Simulation summary

Crystal	Space group	Theory	Result
cubic Hf1 Sc1 Ta4	F-43m	r²SCAN+rVV10+SOC	formation energy 0.20 eV per atom
tetragonal Hf1 N4 W4 Zr3	I4mm	HSE06 hybrid DFT	elastic constant C33 496.5 GPa; elastic constant C44 143.4 GPa; Poisson's ratio (Hill average) 0.262; longitudinal speed of sound in a polycrystal 6.214 km/s; transverse speed of sound in a polycrystal 3.531 km/s; elastic Debye temperature 492.9 K